α-cristobalite SiO<sub>2</sub>(101) with a surface NH<sub>2</sub> density of 4.9 nm⁻², etch step (*O)3Si(NH2) + HF(g) + H2O(g) → (*O)3SiF + H2O(g) + NH3(g) (HF replacing NH2, with H2O as the proton's relay), simulation box with 1.63 nm² in-plane area | transition-state theory on rev-vdW-DF2//r2SCAN+rVV10 (remark: r2SCAN+rVV10 missed its lab check on barriers; the surface is metastable, as it has a lower form) | log10 of the rate constant of crossing the barrier in s⁻¹ (from the adsorbed state, 25 °C): -0.5 | log10 of the rate constant of crossing the barrier in s⁻¹ (from the adsorbed state, 250 °C): 4.8 | log10 of the rate constant of crossing the barrier in s⁻¹ (from the adsorbed state, 600 °C): 7.5
β-Si3N4(0001) with 6.0 OH and 6.0 NH per nm², reaction O-H* + ZnEt2 → O-ZnEt* + C2H6 (first ligand exchange), 1.50 nm² cell | transition-state theory on ωB97M-V//r2SCAN+rVV10 with a CCSD(T) cluster correction (remark: r2SCAN+rVV10 missed its lab check on barriers) | log10 of the rate constant of crossing the barrier in s⁻¹ (from the adsorbed state, 100 °C): 1.7 | log10 of the rate constant of crossing the barrier in s⁻¹ (from the adsorbed state, 200 °C): 4.1 | log10 of the rate constant of crossing the barrier in s⁻¹ (from the adsorbed state, 300 °C): 5.6 | log10 of the rate constant of crossing the barrier in s⁻¹ (from the adsorbed state, 400 °C): 6.7
otherwise bare Ge(001)-(2×1), reaction SnH2* → SnH* + H* (decomposition of an adsorbed fragment; the group's H moves to a surface Ge atom that is bonded to its site) bridging neighbouring atoms of two dimers in one row (Ge and Ge), slab model with a 2.56 nm² lateral cell | transition-state theory on HSE06-D3(BJ)//r2SCAN+rVV10 (remark: r2SCAN+rVV10 missed its lab check on barriers; a state with two lone dangling bonds may have a lower, spin-polarized form; the surface rearranged as it relaxed) | log10 of the rate constant of crossing the barrier in s⁻¹ (300 °C): 6.9 | log10 of the rate constant of crossing the barrier in s⁻¹ (400 °C): 7.7 | log10 of the rate constant of crossing the barrier in s⁻¹ (500 °C): 8.4